When rhombohedral BiCrTe₂ in R-3m is calculated with GGA-PBEsol, the bulk modulus is 48 GPa.
When C18H8N4Te2 in C2/m (at 1 GPa) is calculated with DFT-LDA, the density of states within about 0.4 eV of the Fermi level is 0.165 states/eV per atom.
We ran vdW-DF-C09 on Ba3NbO5 in Immm (remark: doubtful: it includes the strain energy of another functional's geometry) and found that its formation energy is -3.13 eV per atom.
When Pt7Ni5 in Pmm2 is calculated with GGA-PBEsol, the magnetic moment is 0.44 μB per atom.
We ran MS-B86bl on Ti$_6$Sc$_2$N in Fm$\bar{3}$m, No. 225 (uniaxial strain ∥ [001]: -1.5%) and found that its density of states within about 0.2 eV of the Fermi level is 1.240 states/eV per atom.
We ran PET-OMat-S (machine-learned potential) on Co$_3$FeV$_2$ in C2, No. 5 and found that its volume is 11.5 Å³ per atom.
When Si$_5$Te$_6$ in C2/m, No. 12 is calculated with GGA-PBEsol, the formation energy is 0.09 eV per atom.
We ran PET-OMat-S (machine-learned potential) on BaPt4Ag in F-43m and found that its bulk modulus is 119 GPa.
We ran GGA-PBEsol on ZrRuSi in P-62m and found that its density of states within about 0.2 eV of the Fermi level is 0.463 states/eV per atom.
We ran PET-OMat-S (machine-learned potential) on Al$_2$LiIO$_6$ in R3, No. 146 and found that its bulk modulus is 115 GPa.
When Co$_5$Mn$_3$ in Pmm2, No. 25 (under biaxial strain of +1.5% in the (001) plane) is calculated with GGA-PBEsol, the lattice constant a is 2.456 Å, the lattice constant b is 7.884 Å, the lattice constant c is 4.212 Å, the density is 9.355 g/cm³, the mean distance to the nearest neighbour is 2.400 Å and the shortest distance from Co to its first shell of neighbours is 2.388 Å.
When PbH4 in C2/c (at 2 GPa) is calculated with DFT-LDA, the calculated band gap is 3.12 eV.
When Pb$_2$RhHf$_6$ in P$\bar{6}$2m, No. 189 (uniaxial strain ∥ [0001]: +1%) is calculated with GGA-PBEsol (remark: doubtful), the energy relative to the unstrained cell is 0.680 meV/atom.
We ran SevenNet-0 (machine-learned potential) on scheelite-type VYO$_4$ (uniaxial strain ∥ [001]: -3%) and found that its energy relative to the unstrained cell is 5.100 meV/atom and its uniaxial stress, positive in tension is -4.469 GPa.
When ordered Ga$_{0.2}$Al$_{0.8}$As in I$\bar{4}$m2, No. 119 (uniaxial strain ∥ [110]: -1%) is calculated with HSE, the volume is 22.8 Å³ per atom.
We ran GGA-PBEsol on PtRh$_6$ in C2/m, No. 12 (uniaxial strain ∥ [010]: +0.8%) and found that its density of states within about 0.2 eV of the Fermi level is 1.380 states/eV per atom, its energy relative to the unstrained cell is 0.859 meV/atom and its uniaxial stress, positive in tension is 2.519 GPa.
When Al$_2$Ir in Fm$\bar{3}$m, No. 225 (uniaxial strain ∥ [111]: -2%) is calculated with DFT-LDA, the density of states within about 0.2 eV of the Fermi level is 0.406 states/eV per atom, the mean Fermi velocity is 8.609 10⁵ m/s, the energy relative to the unstrained cell is 3.035 meV/atom and the uniaxial stress, positive in tension is -2.898 GPa.
When Y3P2Bi in P-3m1 (at 1 GPa) is calculated with SevenNet-0 (machine-learned potential), the volume is 24.9 Å³ per atom.
When Al$_3$GaBAs$_5$ in R3m, No. 160 (ordered R3m structure with 7% unlike-atom pairs) is calculated with r²SCAN, the energy relative to the R3m order with 14% unlike pairs is 5.035 meV/atom.
We ran HSE on GaAgMg$_2$Te$_3$Se in Cc, No. 9 and found that its formation energy is -0.75 eV per atom.
When Ni$_5$Os$_4$ in I4/mmm, No. 139 is calculated with HSE, the volume is 12.1 Å³ per atom.
We ran r²SCAN on Al$_2$SrP$_2$ in P6$_3$/mmc, No. 194 and found that its lattice constant a is 3.900 Å, its lattice constant c is 17.29 Å, its density is 2.969 g/cm³ and its mean distance to the nearest neighbour is 2.570 Å.
When Pu$_2$O$_2$S in P$\bar{3}$m1, No. 164 is calculated with GGA-PBEsol, the magnetic moment is 2.00 μB per atom.
When Sn$_3$Ga$_2$Cd$_2$ in P$\bar{1}$, No. 2 is calculated with HSE12, the density of states within about 0.4 eV of the Fermi level is 0.358 states/eV per atom.